Computed values

With r2SCAN-D4//ωB97X-D3(BJ), we obtain for the gas-phase ion-pair formation e⁻ + Ti(SiH3)(NMe2)3 → Ti(SiH3)(NMe2)2⁻ + NMe2⁺ (rearranged) + e⁻ (remark: not checked against measurements) a thermochemical onset at 0 K of 8.77 eV.

Calculations on an Ag-for-Al substitution in sapphire (Al2O3) (total magnetization (μB): 1 for q = +1, 2 for q = 0) with DD-r2SCAN (remark: such barriers missed their lab check, and real ones can be far lower) yield a Marcus-theory energy barrier to hole capture, initial charge 0 of 0.14 eV.

Calculations on the aqueous cleavage of the Si-O bond of Si(OH)F2-OH by F⁻ with NH4⁺ (3 further explicit waters, etchant at 1 mol/L, its parts already together, associative path) with DLPNO-CCSD(T)/CBS//B3LYP-D4 plus ωB97M-V/SMD solvation (remark: this method missed its lab check) yield a Δ‡G at 25 °C (greatest increase from the reactants or any preceding local minimum) of 58.2 kJ mol⁻¹ and a log10 of the per-bond transition state theory rate in s⁻¹ at 25 °C with 1 M preformed etchant complex of 2.6.

With RPBE-D3//r2SCAN+rVV10, we obtain for hexafluoroacetylacetone (enol) adsorbed on Si(100)-(2×1), with one NH2 and one H on each dimer, and every NH2 on the same side of the row (coverage 0.85 per nm², reacted: 1 of its O on 1 Si, 1 of its C on 1 Si, inserted into a surface bond, and in the surface 1 Si-Si bond opened) (remark: not checked against measurements; other products may be lower) a reactive adsorption energy E_ads vs. gas-phase adsorbate (more negative = stronger binding) of -0.96 eV.